Calculated properties

Ba2ScV3O11 (P21/c) was studied in r2SCAN, where its electrons per atom (filled shells, Ba 5p) equals 5.9, its band centre from the valence band top (filled shells, Ba 5p) equals -9.94 eV, its electrons per atom (filled shells, Sc 3d) equals 1.1, its band centre from the valence band top (filled shells, Sc 3d) equals -2.58 eV, its electrons per atom (filled shells, V 3d) equals 3.0 and its band centre from the valence band top (filled shells, V 3d) equals -2.98 eV. Y3RhIn5 (P-62m) was studied in r2SCAN (remark: metallic, and in good metals electrons carry most of the heat), where its electronic thermal conductivity by Wiedemann Franz at 300 K equals 27 W/(m K), its bulk over shear modulus equals 1.62, its longitudinal sound speed equals 4.38 km/s, its transverse sound speed equals 2.55 km/s, its mean sound speed equals 2.83 km/s, its Debye temperature equals 292 K and its minimum lattice thermal conductivity equals 0.63 W/(m K). RbZnPO4 (P21) was studied in r2SCAN, where its volume equals 15.3 Å³ per atom. cubic perovskite CsHgF3 (Pm-3m) was studied in r2SCAN, where its formation energy equals -2.20 eV per atom. MnC2O4·3H2O (Pcca) was studied in r2SCAN+U+rVV10, where its formation energy equals -1.28 eV per atom. CaZn3 (R-3m) was studied in r2SCAN, where its states at the Fermi level equals 0.39 per eV per atom. Li2Ba2SbP (P-6m2) was studied in r2SCAN+rVV10, where its electron mass (in the ab plane) equals 0.35 m_e and its electron mass (along c) equals 0.84 m_e. Within r2SCAN+rVV10, Ta2PtS5 (Cmcm) is found to have a states at Fermi level with spin-orbit coupling of 0.10 per eV per atom and a cohesive energy with spin-orbit coupling of 5.52 eV/atom. Within HSE06, RaTe3 (P-421m) is found to have a calculated band gap of 1.60 eV. Within r2SCAN, SrAu11Ga (C2/m) is found to have an interband ε2 (3 eV) of 8.7 and an interband ε2 (5 eV) of 5.0. Within r2SCAN+U, KVMoF6 (P312) is found to have an electron effective mass of 0.75 electron masses. La3Pt2 (R-3) was studied in r2SCAN (remark: metallic, and in good metals electrons carry most of the heat), where its electronic thermal conductivity by Wiedemann Franz at 300 K equals 3.4 W/(m K), its bulk over shear modulus equals 5.14, its longitudinal sound speed equals 2.89 km/s, its transverse sound speed equals 1.14 km/s, its mean sound speed equals 1.29 km/s, its Debye temperature equals 126 K and its minimum lattice thermal conductivity equals 0.31 W/(m K). KSn2VF8 (P-1) was studied in r2SCAN+U+rVV10, where its mean Bader basin volume (K) equals 18.9 Å³, its mean Bader basin volume (Sn) equals 21.4 Å³, its mean Bader basin volume (V) equals 7.9 Å³ and its mean Bader basin volume (F) equals 14.4 Å³. Ag3Zn2In2 (P-1) was studied in r2SCAN, where its electrons per atom (filled shells, In 5p) equals 2.8 and its band centre from the Fermi level (filled shells, In 5p) equals -3.32 eV. YAgSnTe3 (P21/m) was studied in r2SCAN+rVV10, where its mean Bader basin volume (Ag) equals 20.5 Å³, its mean Bader basin volume (Y) equals 16.3 Å³, its mean Bader basin volume (Sn) equals 25.6 Å³ and its mean Bader basin volume (Te) equals 39.2 Å³. PrFeSi2 (Cmcm) was studied in r2SCAN, where its shear modulus equals 70.4 GPa, its Young's modulus equals 172 GPa, its Poisson ratio equals 0.22, its density equals 5.81 g/cm³, its hydrostatic bulk modulus equals 102 GPa and its universal anisotropy index equals 0.17.